First-principles data

1. GaP [F-43m], boron on a gallium site at a coherent twin boundary (CTB) on (111), a rotation twin, charge 0, relative to its site in the bulk: r2SCAN (VASP) (remark: not checked against measurements) relative energy of the site in a hexagonally stacked layer 1.2 Å from the fault centre towards the anion-terminated face 0.057 eV, site energy at 2.0 Å from the fault center toward the cation face (cubic stacking) -0.007 eV, site energy at 4.3 Å from the fault center toward the anion face (cubic stacking) 0.009 eV, site energy at 5.1 Å from the fault center toward the cation face (cubic stacking) -0.001 eV, site energy at 7.5 Å from the fault center toward the anion face (cubic stacking) 0.001 eV
2. Ir [Fm-3m], solute element W at the (111)-oriented free surface, unreconstructed, with the B step (close-packed, with a triangular microfacet), on the vicinal (332) surface with terraces 12.5 Å wide, one W per 8.1 Å of step, relative to W in place of a top-layer Ir atom in the terrace's middle: r2SCAN+rVV10 on rescaled PBEsol geometries (remark: not checked against measurements) substitutional site energy at a step-edge Ir position 0.07 eV, site energy of the solute embedded in the lower terrace in place of a top-layer iridium atom at the step foot -0.46 eV, energy of the adatom site at the step, with the extra Ir atom at its bulk chemical potential 1.17 eV, terrace adatom site energy E_site (bulk reference for the extra host Ir atom) 2.25 eV
3. AlN [F-43m], Zn on Al's site at the intrinsic stacking fault on (111), charge -1, relative to its site in the bulk on the polar fault's lower-energy side: r2SCAN (VASP) (remark: not checked against measurements; uncertain by about 0.02 eV from the potential step across the fault) site energy at 0.3 Å from the fault center toward the cation face (hexagonal stacking) 0.381 eV, relative energy of the site in a hexagonally stacked layer 2.2 Å from the fault centre towards the anion-terminated face 0.087 eV, site energy at 2.8 Å from the fault center toward the cation face (cubic stacking) 0.538 eV, site energy at 4.7 Å from the fault center toward the anion face (cubic stacking) -0.014 eV, site energy at 12.3 Å from the fault center toward the anion face (cubic stacking) 0.000 eV
4. CdSe [P6₃mc], S_Se at the (0001) I2 stacking fault, charge 0, relative to its site in the bulk: HSE06 on r2SCAN geometries (VASP) (remark: not checked against measurements) site energy at 0.4 Å from the fault center toward the anion face (cubic stacking) 0.007 eV, site energy at 3.1 Å from the fault center toward the cation face (cubic stacking) 0.006 eV, relative energy of the site in a hexagonally stacked layer 4.0 Å from the fault centre towards the anion-terminated face 0.002 eV